First-principles data

Crystal & Space group & Case & Functional & Remark & Result \\
\hline
VAgAl2 & P4/mmm & neutral Al-on-Ag antisite, 32-atom cell, from the pure elements & DFT-r2SCAN & - & formation energy E$_{f}$ 0.79 eV \\
CuHf$_{2}$InO$_{6}$ & R3 & neutral missing copper atom (v$_{\mathrm{Cu}}$), 70-atom cell & r2SCAN+D3(BJ) & - & mean radial displacement of the defect's first coordination shell (positive outward) 0.143 Å; max. displacement of host atoms 0.144 Å \\
N$_{4}$VZr$_{3}$ & R$\bar{3}$m & titanium-on-vanadium substitution (Ti$_{\mathrm{V}}$), 1 in 4 & DFT-PBEsol & - & ΔE$_{sub}$ -1.71 eV \\
Ca2Cu3ZnGe4 & P-4m2 & neutral Ca interstitial, 30-atom cell, from the pure elements & PET-OMat-S (machine-learned potential) & - & formation energy E$_{f}$ 2.59 eV \\
ZrNbSi2As2 & P4mm & neutral Nb vacancy, 24-atom cell & DFT-PBEsol & - & D(E) averaged from about 0.4 eV below to about 0.4 eV above E$_{F}$ 0.326 states/eV per atom \\
CoCu$_{3}$Ru$_{3}$ & Imm2 & - & PET-OMat-S (machine-learned potential) & - & θ$_{D}$ from elastic constants 394.5 K \\
tantalum tungsten rhenium sulfide (TaWReS$_6$) & - & S-site Cl (next to 1 Re and 2 W) in a sheet, substitution level 1/30 & HISS & doubtful & VBM depth below vacuum 5.96 eV \\
AgCl$_{6}$Na$_{2}$Sb & R3 & manganese-on-silver substitution (Mn$_{\mathrm{Ag}}$), 1 in 4 & DFT-HSE06 & - & ΔE$_{sub}$ -0.26 eV \\
Au$_{5}$SrZn & I$\bar{4}$m2 & - & DFT-r2SCAN & - & D(E) averaged from about 0.2 eV below to about 0.2 eV above E$_{F}$ 0.353 states/eV per atom \\
Ag$_{2}$BaF$_{8}$Ir & P2/m & - & DFT-HSE06 & - & largest atomic spin magnetic moment 0.625 μB \\
CuTa$_{2}$O$_{6}$ (copper(II) tantalate) & Immm & aluminum-on-copper substitution (Al$_{\mathrm{Cu}}$) (site 2 of 2), 1 in 4 & DFT-r2SCAN & - & total magnetization of the cell 2 μB; largest atomic spin magnetic moment 0.547 μB \\
ordered Sc$_{0.25}$In$_{0.25}$Ga$_{0.25}$Al$_{0.25}$N & Pm & - & DFT-PBEsol & - & average high-frequency dielectric constant 6.277; n$_{avg}$ (long-wavelength limit, mean over directions) 2.505 \\